Bi2Si3O9 (P63/m), Nb substituting for Bi, 1 in 4
functional: HSE
calculated maximum bandgap in the neighbourhood of the Fermi energy: 2.518 eV
calculated ε(lowest unoccupied) − ε(highest occupied): 1.759 eV
total magnetic moment per cell: 2 μB
largest local spin magnetic moment μ_spin: 1.476 μB

Rh₅Nb₄As₅ (I4̄, tetragonal)
functional: optB88-vdW
calculated maximum bandgap in the neighbourhood of the Fermi energy: 0.792 eV
calculated ε(lowest unoccupied) − ε(highest occupied): 0.792 eV

NbCs₂SBr₅ (I4mm, tetragonal), S-site O, 1 in 4
functional: GGA-PBEsol
calculated maximum bandgap in the neighbourhood of the Fermi energy: 1.274 eV
calculated ε(lowest unoccupied) − ε(highest occupied): 1.274 eV

chalcopyrite GaCuTe₂, Cu-site Fe, 1 in 8
functional: r²SCAN
calculated maximum bandgap in the neighbourhood of the Fermi energy: 0.450 eV
calculated ε(lowest unoccupied) − ε(highest occupied): 0.450 eV
expt.: undoped GaCuTe2 (chalcopyrite, I-42d): band gap = 1.24 eV